Formula, Space group, Case, Theory, Remark, Result
SSeTe2W2, P3m1, "S_Se[0] defect, periodic cell with 24 atoms", HSE06 hybrid DFT, -, calculated largest energy gap near the Fermi level 0.918 eV; calculated occupied-unoccupied gap 0.918 eV
Cd2HgS6Zn3, Pm, "Hg_i[0] defect, periodic cell with 24 atoms", r2SCAN meta-GGA, -, calculated largest energy gap near the Fermi level 0.728 eV; calculated occupied-unoccupied gap 0.728 eV
CoNb2Si2(010) slab, C2/m, 5.5-Å-thick slab, HSE06 hybrid DFT, -, E_vac − EF 4.54 eV
Sc2Se3, C2/c, "neutral Se vacancy (site 2 of 2), 30-atom cell, Se-rich", r²SCAN+rVV10, doubtful: it includes the strain energy of another functional's geometry, ΔEf 4.09 eV
EuHCl, P4/nmm, -, HSE06 hybrid DFT, -, calculated largest energy gap near the Fermi level 1.792 eV; calculated occupied-unoccupied gap 1.792 eV; maximum atom-resolved spin moment 6.713 Bohr magnetons
zinc-blende AlAs, F-43m, "Fe substituting for Al, 1 in 27", optB88-vdW+U, -, total spin magnetic moment of the cell 5.004 Bohr magnetons; maximum atom-resolved spin moment 3.723 Bohr magnetons
AuBaBiSe3, P21/m, -, WC, -, effective mass of electrons 0.26 mₑ
Gd2InPd2, P4/mbm, -, DFT (PBEsol), -, cell volume per atom 21.7 Å³/atom